Computed values

C1 Mo2 Nb2 O3 (space group P3m1)
functional: PET-MAD-S 1.6 (machine-learned potential)
volume: 10.7 Å³ per atom

In4Ga3As7 (space group R3m), R3m order with 43% unlike pairs
functional: DFT-PBE
volume: 27.2 Å³ per atom

Mn2 Se1 Te1 (space group R-3m)
functional: DFT-PBEsol
volume: 20.4 Å³ per atom

Ni3Al4 (space group C2/m), +0.5% uniaxial strain along [001]
functional: PET-OMAD-S (machine-learned potential)
volume: 14.1 Å³ per atom

Ni6MoSi6 (space group P6/mmm)
functional: GFN1-xTB (tight binding)
volume: 13.6 Å³ per atom

Mo2 N3 W1 (space group Cmc2₁)
functional: DFT-PBEsol
volume: 9.9 Å³ per atom

InGeSbTe4 (space group I-4m2), at 6 GPa
functional: DFT-PBEsol
volume: 27.1 Å³ per atom

PtPd3SiGe3 (space group Pm)
functional: SevenNet-l3i5 (machine-learned potential)
volume: 16.4 Å³ per atom

As1 La2 O2 (space group I4/mmm)
functional: MACE-MPA-0 (machine-learned potential)
volume: 20.6 Å³ per atom

Co1 Ge4 Ni3 (space group Pm)
functional: DFT-PBE
volume: 13.7 Å³ per atom

Pt3Ni3Sn2 (space group P-4m2)
functional: vdW-DF-C09
volume: 14.6 Å³ per atom

Al2AsSb (space group R3m), +1% uniaxial strain along [11-20]
functional: DFT-PBE
volume: 27.0 Å³ per atom